Within r²SCAN with the gap of HSE06, with independent particles, orthorhombic La2Zn2O5 [Pnma] is found to have an imaginary part of the film's refractive index at 365 nm of 0.00 and a Re(ñ) of the film at 365 nm of 2.14.
ScCu4Si2 [P42/mnm] was studied in r²SCAN, with independent particles, where its imaginary part of the film's refractive index at 365 nm equals 2.39 and its Re(ñ) of the film at 365 nm equals 2.48.
Within r²SCAN+rVV10 with the gap of HSE06, with independent particles, monoclinic MgAs2 [P21/c] is found to have an imaginary part of the film's refractive index at 365 nm of 1.07 and a Re(ñ) of the film at 365 nm of 3.42.
trigonal Ca3Au2Bi [P-3m1] was studied in r²SCAN+rVV10, with independent particles, where its imaginary part of the film's refractive index at 365 nm equals 2.02 and its Re(ñ) of the film at 365 nm equals 1.67.
Within r²SCAN, with independent particles, orthorhombic Fe5Ga3 [Cmmm] is found to have an imaginary part of the film's refractive index at 365 nm of 2.38 and a Re(ñ) of the film at 365 nm of 2.18.
Within r²SCAN, with independent particles, BaGaBi2 [C2/c] is found to have an imaginary part of the film's refractive index at 365 nm of 2.80 and a Re(ñ) of the film at 365 nm of 2.19.
Within r²SCAN, with independent particles, cubic CaHfPt2 [Fm-3m] is found to have an imaginary part of the film's refractive index at 365 nm of 1.17 and a Re(ñ) of the film at 365 nm of 2.14.
Mg3Pd4Au [Pmmm] was studied in r²SCAN, with independent particles, where its imaginary part of the film's refractive index at 365 nm equals 2.33 and its Re(ñ) of the film at 365 nm equals 1.52.
Pd5AlSb [Pnma] was studied in r²SCAN, with independent particles, where its imaginary part of the film's refractive index at 365 nm equals 2.40 and its Re(ñ) of the film at 365 nm equals 1.79.
orthorhombic Ta2NbB4 [Immm] was studied in r²SCAN, with independent particles, where its imaginary part of the film's refractive index at 365 nm equals 2.51 and its Re(ñ) of the film at 365 nm equals 2.80.
Within r²SCAN with the gap of HSE06, with independent particles, orthorhombic SmCrS3 [Pnma] is found to have an imaginary part of the film's refractive index at 365 nm of 1.21 and a Re(ñ) of the film at 365 nm of 3.41.
orthorhombic BiSc5Se4 [Immm] was studied in r²SCAN, with independent particles, where its imaginary part of the film's refractive index at 365 nm equals 1.32 and its Re(ñ) of the film at 365 nm equals 2.30.
orthorhombic Fe2CoAl [Immm] was studied in r²SCAN, with independent particles, where its imaginary part of the film's refractive index at 365 nm equals 2.52 and its Re(ñ) of the film at 365 nm equals 2.31.
Within r²SCAN, with independent particles, rhombohedral HfZr3C4 [R-3m] is found to have an imaginary part of the film's refractive index at 365 nm of 1.79 and a Re(ñ) of the film at 365 nm of 2.71.
Within r²SCAN, with independent particles, orthorhombic Ca3Rh4Ge4 [Immm] is found to have an imaginary part of the film's refractive index at 365 nm of 2.09 and a Re(ñ) of the film at 365 nm of 1.66.
VSiO3 [C2/c] was studied in r²SCAN with the gap of HSE06, with independent particles, where its imaginary part of the film's refractive index at 365 nm equals 0.00 and its Re(ñ) of the film at 365 nm equals 1.98.
tetragonal NbRh8 [I4/mmm] was studied in r²SCAN+rVV10, with independent particles, where its imaginary part of the film's refractive index at 365 nm equals 4.64 and its Re(ñ) of the film at 365 nm equals 2.00.
Within r²SCAN, with independent particles, orthorhombic ErRu2IrB2 [Cmmm] is found to have an imaginary part of the film's refractive index at 365 nm of 2.67 and a Re(ñ) of the film at 365 nm of 2.89.
Within r²SCAN+rVV10 with the gap of HSE06, with independent particles, tetragonal Tl2MnCl4 [I4/mmm] is found to have an imaginary part of the film's refractive index at 365 nm of 0.00 and a Re(ñ) of the film at 365 nm of 2.10.
Within r²SCAN with the gap of HSE06, with independent particles, orthorhombic iron diboride [Pnma] is found to have an imaginary part of the film's refractive index at 365 nm of 2.70 and a Re(ñ) of the film at 365 nm of 3.57.
BaLaCuO2(BO3) [P4bm] was studied in r²SCAN with the gap of HSE06, with independent particles, where its imaginary part of the film's refractive index at 365 nm equals 0.35 and its Re(ñ) of the film at 365 nm equals 2.80.
1T-chromium diselenide was studied in r²SCAN+rVV10, with independent particles, where its imaginary part of the film's refractive index at 365 nm equals 1.89 and its Re(ñ) of the film at 365 nm equals 2.47.
Cu3Au-type MnPt3 was studied in r²SCAN, with independent particles, where its imaginary part of the film's refractive index at 365 nm equals 3.42 and its Re(ñ) of the film at 365 nm equals 1.94.
Within r²SCAN, with independent particles, tetragonal Ti5NbMn4 [P4/mmm] is found to have an imaginary part of the film's refractive index at 365 nm of 3.22 and a Re(ñ) of the film at 365 nm of 3.36.